Computed values

crystal & system & method & Si-Cl distance at the transition state (a bond that the reaction forms) [Å] & Ge-H distance at the transition state (a bond that the reaction forms) [Å] & scissile Cl–H bond length in the transition structure [Å] & scissile Si–Ge bond length in the transition structure [Å] & lower bound for the imaginary wavenumber at the transition state [cm⁻¹] \\
\hline
H-terminated Ge(111) (one H per surface Ge atom) & etch step (*Ge)SiH(OH)2 + HCl(g) → *GeH + SiHCl(OH)2(g) (HCl breaking the last Si-Ge back bond), simulation box with 1.25 nm² in-plane area & r2SCAN+rVV10 & 2.80 & 1.82 & 1.79 & 2.72 & 583 \\